[r²SCAN] ScMgTl2 (P4/mmm): formation energy = -0.2 eV per atom